{"compound": "EuPt4In", "space_group": "F-43m", "method": "r²SCAN", "electronic density of states at the Fermi level N(E_F) [per eV per atom]": 0.58}
{"compound": "V6Mo3Ru", "space_group": "P2_1/m", "method": "r²SCAN", "electronic density of states at the Fermi level N(E_F) [per eV per atom]": 0.61}
{"compound": "Zr2MnIr3", "space_group": "R-3m", "method": "r²SCAN", "electronic density of states at the Fermi level N(E_F) [per eV per atom]": 0.82}
{"compound": "La5RuAg2", "space_group": "Pbam", "method": "r²SCAN", "electronic density of states at the Fermi level N(E_F) [per eV per atom]": 0.92}
{"compound": "CoGaGe", "space_group": "Pnma", "method": "r²SCAN", "electronic density of states at the Fermi level N(E_F) [per eV per atom]": 0.61}
{"compound": "Ni2MnFe3(PO4)6", "space_group": "R3", "method": "r²SCAN+U", "electronic density of states at the Fermi level N(E_F) [per eV per atom]": 0.24}
{"compound": "PdAuZn6", "space_group": "P4/mmm", "method": "r²SCAN", "electronic density of states at the Fermi level N(E_F) [per eV per atom]": 0.22}
{"compound": "Cr3FeAs4", "space_group": "P2/m", "method": "r²SCAN", "electronic density of states at the Fermi level N(E_F) [per eV per atom]": 0.28}
{"compound": "LaNiSi2", "space_group": "Cmcm", "method": "r²SCAN", "electronic density of states at the Fermi level N(E_F) [per eV per atom]": 0.41}
{"compound": "Ba2BiSbSe5", "space_group": "Cmc2_1", "method": "r²SCAN+rVV10", "electronic density of states at the Fermi level N(E_F) [per eV per atom]": 0.016}
{"compound": "ScRh3Al2", "space_group": "P4/mmm", "method": "r²SCAN", "electronic density of states at the Fermi level N(E_F) [per eV per atom]": 0.27}
{"compound": "In5Ga6", "space_group": "C2/m", "method": "r²SCAN", "electronic density of states at the Fermi level N(E_F) [per eV per atom]": 0.40}
{"compound": "MgAl2", "space_group": "Fd-3m", "method": "r²SCAN", "electronic density of states at the Fermi level N(E_F) [per eV per atom]": 0.33}
{"compound": "Nb3CrB7", "space_group": "Cmcm", "method": "r²SCAN", "electronic density of states at the Fermi level N(E_F) [per eV per atom]": 0.27}
{"compound": "Zr5MoRu4", "space_group": "P4/mmm", "method": "r²SCAN", "electronic density of states at the Fermi level N(E_F) [per eV per atom]": 0.47}
{"compound": "Ba2AgZn5", "space_group": "Cmcm", "method": "r²SCAN", "electronic density of states at the Fermi level N(E_F) [per eV per atom]": 0.55}